PBEsol ΔSCF on r2SCAN+rVV10 geometries predicts that a C atom (in C2H3O2; bonded to 3 H and C) of reacted acetic acid (split into C2H3O2 (on Zr) and H (on O)) on ZrO$_{2}$($\bar{1}$11) (monoclinic, clean surface) (coverage 0.75 per nm²) (remark: not checked against measurements; other products may be lower) has a C 1s core-level shift with respect to C bound to 3 H and another C in gaseous AcOH of -0.89 eV.
ωB97M-V//ωB97X-D3(BJ) gives the gas-phase dissociation RhCp(CO)(PF3)⁺ → RhCp(PF3)⁺ + CO (remark: not checked against measurements) a fragmentation energy at 0 K of 1.66 eV.